Task: estimate the r2SCAN result for monoclinic AgMg8Sn2 (C2/m, monoclinic).
Answer: width of the hyperbolic region 0.00 eV and average interband ε₂ between 800 and 2500 nm 48

Task: estimate the r2SCAN+rVV10 result for Cs3BiU2Se9 (P-3m1).
Answer: E_form -1.1 eV/atom